DFT results

Compound  System  Functional  Remark  σ_peak (O K-edge absorption, 1st of 2 peaks) [Mb]  Oxygen K-edge photoabsorption cross section at peak 2 of 2 [Mb]
amorphous InGaZnO4 (cooled at 3 K/ps)  O atom (neighbours Ga at 1.96 Å (which has 4 O), In at 2.09 Å (5 O), In at 2.17 Å (5 O), Zn at 2.25 Å (5 O); 1.8 Å from the defect) at an O vacancy (charge +2; the missing O was bonded to 2 In and 1 Ga; nearest metals In at 2.0 Å, Ga at 2.1 Å, Ga at 2.5 Å, In at 2.7 Å and Ga at 3.3 Å), 1 eV broadening, energy scale calibrated to ZnO's measured peak  LAK with a full core hole on r²SCAN geometries  not checked against measurements; a learned potential made the glass  1.35  0.64
amorphous indium gallium zinc oxide with an atomic ratio of In:Ga:Zn = 1:4:1  O atom (neighbours Ga at 1.90 Å (which has 4 O), Ga at 1.91 Å (5 O), In at 2.18 Å (5 O)), defect-free, quenched sample 5, 1 eV broadening, energy scale calibrated to ZnO's measured peak  r²SCAN with half a core hole  not checked against measurements; a learned potential made the glass  1.20  0.73